Simulation summary

TiLu2O5 [C2/c] | N12-SX | calculated widest gap near the Fermi level: 3.969 eV | calculated gap between filled and empty levels: 3.969 eV
A-type Y2O3 | DD-PBE0 | calculated widest gap near the Fermi level: 6.431 eV | calculated gap between filled and empty levels: 6.431 eV; vs lab value: Y2O3 (Ia-3): band gap 5.5 eV
Co7Ti4Ge6 [Im-3m], vanadium-on-germanium substitution, 1 in every 12 substituted | optPBE-vdW | density of states within about 0.4 eV of the Fermi level: 0.731 states/eV per atom
HfPo [P6_3/mmc] | DFT-PBEsol | calculated band gap: 0.00 eV
Al5Ni2TaTi2 [P4/mbm], neutral aluminum vacancy defect (next to 4 Al, 4 Ni and 4 Ti), supercell of 40 atoms | DFT-r2SCAN | mean outward shift of the defect site's first shell of neighbours: -0.056 Å | largest shift of a host atom: 0.264 Å
Al3B2P3As2 [R3m], neutral aluminum vacancy defect (next to 4 P), supercell of 70 atoms | DFT-r2SCAN (remark: doubtful) | net spin moment of the cell: 0.500 μB | largest spin moment on one atom: 0.081 μB
Ti3Pb2SrO9 [Pm], neutral oxygen vacancy defect (site 6 of 9), 30-site supercell, all Δμ = 0 relative to the elemental phases | r2SCAN+rVV10 | defect formation energy: 5.51 eV
VW3Cr4 [P4/mmm], (110) surface, 6.3 Å film | r2SCAN+rVV10 | density of states within about 0.2 eV of the Fermi level: 1.101 states/eV per atom
Al4Ni3Pt [I4/mmm] | PET-OMat-S (machine-learned potential) | bulk modulus: 164 GPa
SnIrY(001) surface [Pnma], 8.0-Å-thick slab | DFT-HSE06 | work function: 3.43 eV
Ir2FeTi3(101) surface [P4/mmm], 14.0-Å-thick slab | DFT (LDA) | density of states within about 0.2 eV of the Fermi level: 0.811 states/eV per atom
Mg2RuH4 [Cmcm], Sr substituting for Mg, 1 in 16 | DFT-r2SCAN | lattice constant a: 7.058 Å | lattice constant b: 8.454 Å | lattice constant c: 4.811 Å | mean distance from the doped site to its 8 nearest neighbours: 2.523 Å | change in volume per atom: 2.735 %